Within DFT-PBEsol, CdHgZn3Se5(100) surface in Imm2 (8.2 Å film) is found to have an electron affinity of 4.3 eV.
Within r2SCAN+D3(BJ), the Si_Ga defect (4-fold site) in Ga4AlN3P2 in C2 (1 in 12) is found to have a substitution energy of 0.8 eV.
AcOCl in P4/nmm was studied in DFT-r2SCAN, where its calculated smallest direct gap equals 4.914 eV.
Ta2V3W in R-3m was studied in DFT-PBEsol (remark: doubtful: the average over energy may be far from the value at the Fermi level itself, and can even change the other way), where its density of states within about 0.4 eV of the Fermi level equals 0.727 states/eV per atom.
NiCu3Al3(11-20) surface in R3m (5.4 Å film) was studied in DFT-HSE06 (remark: doubtful: it includes the strain energy of another functional's geometry), where its surface energy equals 1.4 J/m².
Within SevenNet-0 (machine-learned potential), the V_La^0 defect (13-fold site) in La9Co2Sn3 in P-3m1 (28-atom cell, from the pure elements) is found to have a defect formation energy of 1.0 eV.
Within mBEEF, Ni5Co3Cu3 in Cm is found to have a density of states within about 0.4 eV of the Fermi level of 0.769 states/eV per atom, a spin polarisation near the Fermi level of -62.26 % and a largest spin moment on one atom of 1.970 μB.
The V_Cr^0 defect (site 1 of 3) in Cr3HfTi2N6 in P3m1 (48-atom cell, from the pure elements) was studied in DFT-PBEsol, where its defect formation energy equals 0.9 eV.
Within DFT-PBEsol, Sc4SbTe3(100) surface in I4/mmm (5.8 Å film) is found to have a surface energy of 0.4 J/m².
The (010) surface of BaPtZn3 in Cmc21 (12.0 Å film) was studied in vdW-DF-C09, where its density of states within about 0.2 eV of the Fermi level equals 0.475 states/eV per atom.
Within DFT-r2SCAN, a thin (110)-oriented layer of Cs2NaTiBr6 (about 8 Å thick) is found to have an ionization potential of 4.8 eV.
Within HISS, Pt5NiGeSi2(100) surface in I-4m2 (3.9 Å film) (remark: doubtful: it includes the strain energy of another functional's geometry) is found to have a surface energy of 1.5 J/m².
CoSeS(001) surface in P213 (11.1 Å film) was studied in vdW-DF-cx, where its calculated band gap equals 0.0 eV.
Within DFT (LDA), Tl2PdHgCl6(010) surface in C2/m (10.2 Å film) is found to have an ionization potential of 6.4 eV.
Mg2CdO3 in Cc was studied in DFT-r2SCAN, where its lattice constant a equals 5.772 Å, its lattice constant b equals 10.07 Å and its lattice constant c equals 5.730 Å.
Zn6S5Te(100) surface in C2 (17.4 Å film) was studied in DFT-r2SCAN, where its electron affinity equals 3.6 eV.